r2SCAN-D4//ωB97X-D3(BJ) gives gaseous NbI3⁻ (quartet, anion of: niobium triiodide) (remark: the doublet is spin-contaminated, so the true gap may differ much) an electronic spin-state splitting E_doublet − E_quartet of 0.51 eV.
r2SCAN gives a Ga atom (bonded to 4 O; 2.92 Å from the defect) at interstitial H (charge -1; as a hydroxyl; nearest metals Zn at 2.5 Å, In at 2.7 Å, In at 2.7 Å, Ga at 2.9 Å and Ga at 3.6 Å) in low-density a-InGaZnO4 (ρ = 4.75 g/cm³) (remark: not checked against measurements; a learned potential made the glass; it may ionize in a larger cell; metals trap two of the electrons, and in HSE06 such forms are almost never as stable as charge +1; without the cell's charged background, about 0.2 eV higher per unit of positive charge; with the core hole its sign may differ) an initial-state gallium 1s core-electron binding energy minus its mean value in the film without defects of -0.60 eV and a Ga 1s binding energy shift in the initial-state approximation, relative to the same atom without the defect of -0.44 eV.
PBE0-D3(BJ)//ωB97X-D3(BJ) predicts that the gas-phase protolysis Ru(CH3)Cp(CO)2 + HCl → RuCpCl(CO)2 + CH4 (remark: the same calculation in ωB97M-V missed its lab check on activation energies; one step's saddle wasn't found in DFT) has a relative enthalpy ΔH of the singlet TS in step 1 of 2 at 298 K (separated reactants as zero) of 78.0 kJ/mol.
HSE06-D3(BJ)//r2SCAN+rVV10 gives pivalic acid adsorbed on a-SiO2 with an OH site density of 4.1 sites/nm² (cell footprint 1.45 nm²) (remark: not checked against measurements; one patch of a glass that a learned potential made; the slab has a lower form) a molecular adsorption energy, E(surface + molecule) − E(surface) − E(molecule) of -1.36 eV.
PBE0-D3(BJ)//ωB97X-D3(BJ) gives the gas-phase dissociation CaO → Ca + O (remark: not checked against measurements) a ΔE_diss(0 K) of 4.07 eV.
rev-vdW-DF2 predicts that the Ru(10-15) surface covered with Me-amd ligands (1.69 nm² cell, Me-amd: N,N'-dimethylacetamidinate) has a work function Φ at 4.1 nm⁻² of 2.44 eV and a mean Bader partial charge summed over each adsorbate, at 4.1 adsorbates per square nanometer of -0.53 e.
r2SCAN gives C at the fcc Rh Σ7 (321)[-111] symmetric tilt GB (best interstitial site found, one segregated atom per 0.81 nm² of boundary plane) (remark: this method missed its lab check) a segregation energy relative to an interstitial site in bulk Rh (negative = favorable segregation) of -0.45 eV.
HSE06 gives a substitutional F impurity at the O site in m-zirconia (charge 0, spin 1/2, on the O site with 3 Zr at a mean 2.09 Å, about C1 symmetry, nucleus: Zr with 7 O at 2.06 to 2.29 Å, 5.73 Å from the atom with the most spin) (remark: hardly checked against measurements for such a metal; much of the isotropic part may be the PAW potential's error; the isotropic part is numerically unsure by about 3 MHz; the orbital term is left out, and may be large; the isotropic part lacks core polarization) a ⁹¹Zr isotropic hyperfine coupling constant of -6.82 MHz.
transition-state theory on rev-vdW-DF2//r2SCAN+rVV10 (no better than guessing on published processes) gives the initial uptake of (2,4-dimethylpentadienyl)(ethylcyclopentadienyl)ruthenium after the inhibitor pyridine (100 Pa; a full layer wherever it stays) on clean TiN(100) vs. amorphous Si3N4 (4.3 NH2/nm², 4.3 NH/nm²) (precursor partial pressure 10 Pa) (remark: this method missed its lab check on sticking probabilities; first steps on ideal surfaces, not a film's selectivity; one patch of a glass that a learned potential made; the limits are for a further step that takes 1 s or no time; the slab has a lower form; this approach missed its lab check on selectivity; uptake on Si3N4 may be too low; uptake on TiN(100) may be too low) a lower limit of log10 of the uptake rate on TiN(100) over that on Si3N4 at 150 °C of -78.5 and a log10(r_TiN(100)/r_Si3N4) upper bound (150 °C) of -71.2.
r2SCAN predicts that shear displacement of 1/3[-1-123] across the (11-22) slip plane in Zr (zirconium) in P6_3/mmc has a slip vector magnitude of 6.091 Å.
HSE06 predicts that a missing O atom near the SiO2-on-Si3N4 interface (within a-SiO2, 0.4 Å beyond interface 1, first shell of 2 Si) (remark: one site in one model; one charge is only metastable; not converged with the cell's size; this method missed its lab check; includes rebonding) has a mass-weighted distortion ΔQ (+2/0) of 12.5 amu^½ Å.
ωB97X-D3(BJ) predicts that gaseous B(CF3)2⁻ (triplet, anion of: bis(trifluoromethyl)boron) (remark: a ground state's spin is unsure) has a zero-point energy EZP of 0.802 eV.